pyrite-type PdAs2, (100) facet by r2SCAN (remark: on (100), with the saddle 0.08 eV below the gas) -> barrier to splitting gaseous H2S in r2SCAN 0.00 eV
NiSn (C2/m), (100) facet by r2SCAN (remark: on the first side of (100)) -> barrier to splitting gaseous H2S in r2SCAN 0.00 eV
TaPd5Te (P4/mmm), (001) facet by r2SCAN (remark: on (001), next to Pd) -> barrier to splitting gaseous H2S in r2SCAN 0.49 eV, barrier to splitting adsorbed H2S in r2SCAN 0.65 eV, transition-state energy for splitting H2S in r2SCAN 0.49 eV, energy of H2S's fragments side by side in r2SCAN 0.23 eV
Co3Ni (P63/mmc), (0001) facet by the study of a molecule's splitting in DFT (r²SCAN, on a path from the gas that only a learned potential relaxed) (remark: on (0001)) -> barrier to splitting gaseous H2S in r2SCAN 0.00 eV